Simulation summary

DFT-r2SCAN run on Sc4PtZn3 (space group P4/mmm) finished: interband imaginary permittivity ε″ at 3 eV = 9.5, interband imaginary permittivity ε″ at 5 eV = 11
DFT-r2SCAN run on popovite (Cu₅O₂(AsO₄)₂) finished: mh* (24° from c) = 2.7 m_0, hole band mass in a direction inclined at 48° to [100] = 4.7 m_0
DFT-r2SCAN run on barium nickel zinc germanide Ba₂NiZn₃Ge₄ (space group P4̄m2, #115) finished: average Bader volume of Ba = 25.0 Å3, average Bader volume of Ni = 16.5 Å3, average Bader volume of Zn = 16.6 Å3, average Bader volume of Ge = 23.2 Å3
DFT-HSE06 run on Y₃AsTe₂ (space group C2/m, #12) finished: computed E_gap = 0.00 eV
DFT-r2SCAN run on yttrium nickel gold silicide YNiAuSi₂ (space group I4̄m2, #119) finished: Drude plasma frequency = 5.11 eV, vF,rms = 6.85 ×10⁵ m/s, ρ·λ = 13.3 ×10⁻¹⁶ Ω m², minimum unscreened plasma frequency = 4.59 eV, ħω_p (max) = 6.02 eV, ρ0λ along the best axis = 9.99 ×10⁻¹⁶ Ω m²
DFT-r2SCAN run on TaPt2Zn (space group P4/mmm) finished: abs. cross section per particle volume (small sphere in water, 400–700 nm) = 14 μm²/μm³, abs. cross section per particle volume (small sphere in water, 700–1350 nm) = 4.5 μm²/μm³
DFT-r2SCAN run on YCo5Ga7 (space group Imm2) finished: B0 = 131 GPa
r²SCAN+rVV10 shifted to the HSE06 gap run on C₂H₈N₄O₄S₂ (space group P1̄, #2) finished: photon energy at which the direct absorption coefficient reaches 1 μm⁻¹ = 4.26 eV, computed E_onset − Eg = 0.24 eV, photon energy at which the direct absorption coefficient reaches 10 μm⁻¹ = 4.62 eV, α_dir(589 nm) = 0.00 per μm, photovoltaic efficiency limit of a 0.5 μm film from direct optical transitions = 0.0 %